Simulation summary

At the BEEF-vdW level, the (001) surface of HfTi2GeO8 (space group Immm) (9.8 Å film) shows a calculated electronic band gap of 1.50 eV.